SiTeO₅ [P2₁] was studied in r2SCAN+rVV10, where its energy relative to the most stable decomposition products equals 8 meV per atom.
Within r2SCAN+rVV10, the platinum copper phosphide PtCu₂P₂ [P3̄m1] is found to have a density ρ of 8.98 g/cm³, an energy relative to the most stable decomposition products of 411 meV per atom, an atomization energy per atom of 4.36 eV/atom and a total DOS at the Fermi energy of 0.42 per eV per atom.
the aluminum bismuth arsenide Al₂BiAs [I4̄2d] was studied in derived from AFQMC on cohesion (with the RPA's size correction), where its correlation contribution to E_coh equals 1.64 eV/atom.
the strontium oxide Sr₄O₃ [Cmmm] was studied in DFT (r2SCAN), where its mean atomic volume equals 21 A^3/atom.
the manganese scandium nitride MnScN₂ [C2/m] was studied in DFT (r2SCAN), where its E_form equals -1.3 eV/atom.
Within DFT (r2SCAN), the potassium gallium telluride KGaTe₂ [I4/mcm] is found to have a modulus of rigidity (G) of 13 GPa and an elastic modulus (E) of 33 GPa.
Within DFT (PBEsol), the nickel palladium indium telluride NiPd₆InTe [I4/mmm] is found to have a density ρ of 11.05 g/cm³, an energy relative to the most stable decomposition products of 45 meV per atom and a total DOS at the Fermi energy of 0.74 per eV per atom.
Within DFT (r2SCAN), the iron nickel germanide Fe₃Ni₂₄Ge₅ [Pm3̄m] is found to have a density ρ of 9.16 g/cm³, an energy relative to the most stable decomposition products of 27 meV per atom, an atomization energy per atom of 4.71 eV/atom and a total DOS at the Fermi energy of 0.65 per eV per atom.
the copper oxide Cu₅O₄ [P1̄] was studied in r2SCAN+U, where its maximum magnetic moment on an individual atom equals 0.62 Bohr magnetons, its magnetisation μ_0M equals 0.00 T and its FM stabilisation energy against the most favourable competing order equals -39.9 meV per magnetic atom.
CaAgO2 [C2/m] was studied in DFT (r2SCAN), where its theoretical energy gap equals 0.7 eV.
Pd2InF7 [P2/m] was studied in DFT (r2SCAN), where its mean atomic volume equals 15 A^3/atom.
The (501) surface plane of intermetallic W₄Mo [I4/m] was studied in DFT (r2SCAN), where its surface formation energy equals 3.6 J/m^2.